Calculated properties

compound; symmetry; theory; r2SCAN gap with the coupling [eV]; experiment
orthorhombic Bi2Se2S; Pnma; r2SCAN + SOC; 0.79; -
Ba9La2S12; C2/m; r2SCAN + SOC; 2.59; -
tetragonal Ca2SrBaSb2O; I4mm; r2SCAN + SOC; 0.77; -
84R-silicon carbide; -; r2SCAN + SOC; 2.33; SiC (4H, P63mc): band gap = 3.23 eV (approximate)
triclinic C16H12N2O3; P-1; r2SCAN + SOC; 2.44; -
NaSrRhH6; F-43m; r2SCAN + SOC; 3.39; -
orthorhombic SrKP; Pnma; r2SCAN + SOC; 1.70; -
monoclinic SbO5P; C2/c; r2SCAN + SOC; 3.70; -
CsCaCuCl4; P21/m; r2SCAN + SOC; 3.28; -
cubic HgBaCs2F6; Fm-3m; r2SCAN + SOC; 3.75; -
monoclinic V3ScBa2O11; P2_1/c; r2SCAN + SOC; 3.58; -
monoclinic ZrRb2Cl2F4; C2/m; r2SCAN + SOC; 5.60; -
monoclinic ThBaLi2Br8; P2/m; r2SCAN + SOC; 3.80; -
monoclinic C8H2Cl5N; P2_1/m; r2SCAN + SOC; 2.71; -
LaAt3; Cmcm; r2SCAN + SOC; 1.07; -
IrGa3; P42/mnm; r2SCAN + SOC; 0.00; -